{"formula": "GeSi8C3", "sg": "Pmm2, orthorhombic", "case": "neutral carbon monovacancy (V_{C}) (next to 2 C), 48 atoms per supercell", "xc": "TM", "density of states within about 0.4 eV of the Fermi level [states/eV per atom]": 0.263}
{"formula": "Ca2MnSnSe4", "sg": "P2/m, monoclinic", "case": "neutral calcium monovacancy (V_{Ca}) (site 2 of 2), 32 atoms per supercell", "xc": "DFT-r2SCAN", "mean outward shift of the defect site's first shell of neighbours [Å]": 0.147, "largest shift of a host atom [Å]": 0.221}
{"formula": "Co3Pd2Ni3", "sg": "R3m", "xc": "DFT-PBEsol", "energy of formation [eV per atom]": 0.08}
{"formula": "ScFe4P2", "sg": "P42/mnm, tetragonal", "case": "iron-site ruthenium (Ru_{Fe}), substitution level 1/16", "xc": "DFT-PBEsol", "density of states within about 0.4 eV of the Fermi level [states/eV per atom]": 0.958, "spin polarisation near the Fermi level [%]": -5.68, "net spin moment of the cell [μB]": 10.14, "largest spin moment on one atom [μB]": 0.865}
{"formula": "cubic lutetium digermanate", "case": "germanium-site antimony (Sb_{Ge}), substitution level 1/8", "xc": "BEEF-vdW", "remark": "doubtful: it includes the strain energy of another functional's geometry", "substitution energy [eV]": 2.32}
{"formula": "W4Mn3Cr5Ge2Si2", "sg": "Fmm2, orthorhombic", "xc": "DFT-HSE06", "remark": "doubtful: it includes the strain energy of another functional's geometry", "energy of formation [eV per atom]": 0.33}
{"formula": "V3Mo2Cr4", "sg": "P-3m1, trigonal", "case": "(10-10) face, 14.4 Å thick film", "xc": "DFT-r2SCAN", "density of states within about 0.2 eV of the Fermi level [states/eV per atom]": 0.752}
{"formula": "Cu2HgSiSe4", "sg": "Pmn21", "case": "Fe substituting for Hg, 1 in 4", "xc": "PET-OMat-S+D3(BJ) (machine-learned potential)", "substitution energy [eV]": 0.35}
{"formula": "Sc2CoSi2", "sg": "P4/mbm, tetragonal", "case": "(100) face, 15.2 Å thick film", "xc": "DFT-HSE06", "density of states within about 0.2 eV of the Fermi level [states/eV per atom]": 0.498}
{"formula": "Hf2S3Te", "sg": "C2/m", "case": "sheet, 3 layers", "xc": "HISS+SOC", "calculated smallest direct gap [eV]": 0.837}
{"formula": "Mg3RhPd2Ga3", "sg": "P-62m", "case": "Cd substituting for Mg, 1 in 9", "xc": "r²SCAN+SOC", "density of states within about 0.4 eV of the Fermi level [states/eV per atom]": 0.382}
{"formula": "InAl2BAs4", "sg": "R3m", "xc": "DFT-PBEsol", "shear modulus (Hill average) [GPa]": 35.53, "Young's modulus (Hill average) [GPa]": 91.69, "elastic constant C11 [GPa]": 115.2, "elastic constant C12 [GPa]": 51.30, "elastic constant C13 [GPa]": 41.37, "elastic constant C33 [GPa]": 161.8}
{"formula": "ordered CoGa0.75Al0.25", "sg": "P4/mmm, tetragonal", "case": "(110) face, 6.0 Å thick film", "xc": "DFT-PBEsol", "mean distance to the nearest neighbour [Å]": 2.414, "distance between the film's outermost nuclei [Å]": 4.340, "shortest distance between two atoms [Å]": 2.362}
{"formula": "ZrCuGa", "sg": "F-43m, cubic", "xc": "PET-OMAD-S (machine-learned potential)", "remark": "without LO-TO splitting", "top optical phonon [cm⁻¹]": 236}
{"formula": "MgSnO3", "sg": "R3c", "case": "(11-20) surface, 7.9 Å film", "xc": "DFT-PBEsol", "electron affinity [eV]": 5.63}
{"formula": "Sc4FeBi", "sg": "C2/c, monoclinic", "xc": "SevenNet-l3i5 (machine-learned potential)", "shear modulus (Hill average) [GPa]": 17.84, "Young's modulus (Hill average) [GPa]": 47.86, "Poisson's ratio (Hill average)": 0.341, "longitudinal speed of sound in a polycrystal [km/s]": 3.658, "transverse speed of sound in a polycrystal [km/s]": 1.795, "elastic Debye temperature [K]": 213.4}
{"formula": "Hf5Ti2C3N4", "sg": "R3m, rhombohedral", "case": "hafnium-site zirconium (Zr_{Hf}) (site 5 of 5), dopant: Zr, 20%", "xc": "DFT-r2SCAN", "density of states within about 0.4 eV of the Fermi level [states/eV per atom]": 0.268}
{"formula": "Sr2GeAsSb", "sg": "P-1, triclinic", "case": "germanium-site gold (Au_{Ge}), substitution level 1/6", "xc": "vdW-DF2", "density of states within about 0.4 eV of the Fermi level [states/eV per atom]": 0.215}
{"formula": "TiPt2Al", "sg": "P4/mmm, tetragonal", "xc": "DFT-PBEsol", "lowest optical phonon at the zone centre (negative if imaginary) [cm⁻¹]": 80.21}
{"formula": "Ag2GaBS4", "sg": "I-4, tetragonal", "case": "(100) face, 13.7 Å thick film", "xc": "HISS", "electron affinity [eV]": 4.05}
{"formula": "SrRhZn", "case": "(100) slab, ca. 9 Å thick, in the ordered crystal's own setting, outermost Rh sites occupied by Cu", "xc": "DFT-HSE06", "calculated band gap [eV]": 0.00}
{"formula": "silicon diarsenide", "case": "two-dimensional crystal", "xc": "DFT-PBEsol", "electron affinity [eV]": 3.90}
{"formula": "Sc2CrC2", "sg": "C2/m, monoclinic", "case": "scandium-site titanium (Ti_{Sc}) (4-fold site), substitution level 1/12", "xc": "DFT-HSE06", "substitution energy [eV]": -0.11}
{"formula": "Ta4Cr3", "sg": "P6/mmm, hexagonal", "case": "neutral tantalum monovacancy (V_{Ta}) (14-fold site), 28 atoms per supercell", "xc": "DFT-r2SCAN", "density of states within about 0.4 eV of the Fermi level [states/eV per atom]": 0.820}